DFT results

CsNdSe2 (R-3m); r²SCAN+rVV10; shear modulus 22 GPa; Young's modulus 56 GPa
Al3Si2As3 (Pmn21); r²SCAN; density 3.38 g/cm³; energy above competing phases 49 meV/atom; cohesive energy 4.01 eV/atom
beta-diniobium nitride; r²SCAN; bulk modulus 271 GPa
Sc5CN4 (I4/m), (3 1 0) facet; r²SCAN; work function 4.18 eV
Ag2W2O7 (P-1); r²SCAN; calculated band gap 1.81 eV
Mn5FeCr6N12 (P4mm); r²SCAN; energy of formation -0.67 eV/atom
MgIr2 (P63/mmc), (10-10) facet; r²SCAN; work function 4.18 eV
K2Ba (P63/mmc); r²SCAN+rVV10 (remark: the magnetic order is undecided); largest atomic moment 0.04 μB; magnetisation 0.01 T; size of the spin polarisation at Fermi level 10 %
lanthanum oxide (La2O3) (C2/m); r²SCAN; density 5.45 g/cm³; energy above competing phases 105 meV/atom; cohesive energy 6.85 eV/atom; vs experimental value: La2O3 (P-3m1): density = 6.51 g/cm³ (approximate), cohesive energy = 7.04 eV per atom
Cd(NH3)F2 (R3m); r²SCAN; energy of formation -1.24 eV/atom
ordered InSb0.25P0.75 (I-42m); HSE; calculated band gap 0.95 eV
byströmite (magnesium antimonate); r²SCAN; density 5.99 g/cm³; cohesive energy 4.60 eV/atom; vs experimental value: density = 5.7 g/cm³ (bystromite)